r2SCAN+rVV10//rev-vdW-DF2 gives the SiClI2 adsorbate on a Mo/Si-terminated (110) slab of tetragonal MoSi2 (remark: the same calculation in rev-vdW-DF2 missed its lab check) a formation energy (against HCl(g), SiH4(g), HI(g) and H2(g)) of -4.89 eV.
HSE06 (relaxed in HSE06) predicts that an interstitial H2 molecule in amorphous In-Ga oxide (In:Ga = 2:1) (mean over sites beside voids, Fermi level at the conduction band minimum, against H2 gas) (remark: a learned potential made the glass; not checked against measurements) has a formation energy (charge 0, where H2 stays whole) of 0.39 eV.
rev-vdW-DF2 gives CHCCC/Ru(10-15) (remark: this method missed its lab check) a formation energy (against CH4(g) and H2(g)) of 4.49 eV.
HISS predicts that interstitial H near the Si(001)/HfO2 interface (0.3 Å into the Si from interface 1, the upper (001) face of Si against HfO2, bonded to 1 O at charge +1, bonded to 2 Hf at charge -1, Fermi level at the VBM of Si, against H2 molecules) (remark: one site in one model; its depth differs with its charge; not checked against measurements) has a formation energy (charge +1) of -1.45 eV and a formation energy (charge -1) of 1.89 eV.
r2SCAN+rVV10//rev-vdW-DF2 predicts that CH3CO adsorbed on Ni/Si-terminated NiSi(111) (remark: the same calculation in rev-vdW-DF2 missed its lab check) has a formation energy (against CH4(g), H2O(g) and H2(g)) of 1.09 eV.
HSE06 (relaxed in HSE06) predicts that N_O in amorphous In-Ga oxide (In:Ga = 3:1) (at an O site originally bonded to Ga at 1.97 Å, In at 2.12 Å, In at 2.19 Å, In at 2.32 Å, Fermi level at the conduction band minimum, against ½N2 and ½O2) (remark: a learned potential made the glass; not checked against measurements, and a related check on crystals missed; one site in one model) has a formation energy (charge +1) of 5.28 eV, a formation energy (charge 0) of 4.92 eV and a formation energy (charge -1) of 4.60 eV.
optB88-vdW//rev-vdW-DF2 predicts that dmap adsorbed on Al-terminated θ-CuAl2(001) precovered with 10.9 O per nm² (1.46 nm² cell, dmap: 1-dimethylamino-2-propoxide) (remark: the same calculation in rev-vdW-DF2 missed its lab check on clean surfaces; the surface itself rearranges; the layer rearranges into a lower form than its reference; the layer has a lower arrangement that the search missed; may include a further rebuilding of the surface) has a formation energy (against CH4(g), H2O(g), NH3(g) and H2(g)) of 1.02 eV and a change in adsorption energy from the clean surface (positive if weaker) of -0.85 eV.
DFT (r2SCAN) predicts that hydrogen interstitial near the heterointerface of an amorphous SiO2 film on amorphous InGaZnO4 (3.5 Å into the amorphous InGaZnO4 from interface 1, bonded to 1 O at charge +1, bonded to 1 Ga at charge -1, Fermi level at the VBM of amorphous InGaZnO4, against H2 molecules) (remark: one site in one model; its depth differs with its charge; not checked against measurements) has a formation energy (charge -1) of 3.02 eV.
rev-vdW-DF2 gives CH3C(O)NC/Cu(111) (remark: this method missed its lab check) a formation energy (against CH4(g), NH3(g), H2O(g) and H2(g)) of 4.85 eV.
optB88-vdW//rev-vdW-DF2 gives CH3CHCH/ε-TaN(10-11) (N-terminated surface) (remark: the same calculation in rev-vdW-DF2 missed its lab check) a formation energy (against CH4(g) and H2(g)) of 1.21 eV.
HSE06 (relaxed in HSE06) gives N_O in amorphous In-Zn oxide (In:Zn = 1:3) (at an O site originally bonded to Zn at 1.93 Å, Zn at 1.96 Å, In at 2.17 Å, Zn at 2.19 Å, Fermi level at the conduction band minimum, against ½N2 and ½O2) (remark: a learned potential made the glass; not checked against measurements, and a related check on crystals missed; one site in one model) a formation energy (charge +1) of 4.79 eV, a formation energy (charge 0) of 4.48 eV and a formation energy (charge -1) of 3.90 eV.
r2SCAN+rVV10//rev-vdW-DF2 gives CH adsorbed on Co/Si-terminated CoSi(100) precovered with 13.7 Si per nm² (1.17 nm² cell) (remark: the same calculation in rev-vdW-DF2 missed its lab check on clean surfaces; the slab's lower magnetic state isn't used) a formation energy (against CH4(g) and H2(g)) of 1.03 eV and a change in adsorption energy from the clean surface (positive if weaker) of -0.21 eV.
DD-PBE0 predicts that interstitial O in amorphous InGaZnO4 (cooled at 3 K/ps) (at a site where it rests at charge 0 as a peroxide ion, with O bonded to Ga at 1.89 Å, Zn at 2.01 Å, Ga at 2.27 Å, and O bonded to Ga at 1.96 Å, Zn at 2.26 Å, Fermi level at the conduction band minimum, against ½O2) (remark: a learned potential made the glass; not checked against measurements, and a related check on crystals missed; one site in one model) has a formation energy (charge 0) of 1.22 eV and a formation energy (charge -2) of -1.58 eV.
DFT (r2SCAN) predicts that interstitial H near the interface of Si3N4 on the polar faces of Al0.25Ga0.75N (1.7 Å into the amorphous Si3N4 from interface 1, the metal face, (0001), of Al0.25Ga0.75N against Si3N4, bonded to 1 N at charge +1, bonded to 1 Ga at charge -1, Fermi level at the VBM of Al0.25Ga0.75N, against H2 molecules) (remark: one site in one model; not checked against measurements) has a formation energy (charge -1) of 2.83 eV.
HSE06 (relaxed in HSE06) gives a N2_i molecule in a-In-Ga-Zn-O at an In:Ga:Zn atomic ratio of 10:1:1 (at a site beside a void where it rests at charge 0 as an N2 molecule, with N bonded to Zn at 2.47 Å, and N bonded to In at 2.63 Å, Fermi level at the conduction band minimum, against N2 gas) (remark: a learned potential made the glass; not checked against measurements; without dispersion; one site in one model) a formation energy (charge 0) of 1.20 eV.
RPBE//rev-vdW-DF2 gives B(ads) on RhAl(110), Al/Rh-terminated (remark: the same calculation in rev-vdW-DF2 missed its lab check) a formation energy (against BH3(g) and H2(g)) of -0.30 eV.